CsK3 (P4/mmm)
functional: LDA
remark: doubtful
mean Fermi velocity: 4.138 10⁵ m/s

rock-salt europium(II) oxide
functional: PBEsol
mean Fermi velocity: 1.470 10⁵ m/s
largest spin moment on one atom: 6.516 μB
expt.: ordered moment = 6.9 μB (rock salt, for Eu)